DFT results

[r2SCAN+U] CaFeGaO₄ (Cmcm, orthorhombic): highest phonon frequency = 748 cm-1, highest longitudinal phonon frequency at gamma = 747 cm-1, mean phonon frequency = 355 cm-1, Debye temperature of the mean phonon frequency = 681 K, widest phonon gap = 24 cm-1, zero point energy = 66.0 meV/atom
[r2SCAN meta-GGA] CuAl (Pnma, orthorhombic): highest phonon frequency = 356 cm-1, mean phonon frequency = 209 cm-1, Debye temperature of the mean phonon frequency = 401 K, widest phonon gap = 0 cm-1, zero point energy = 38.8 meV/atom, isochoric specific heat at 298 K = 0.501 J/(g K)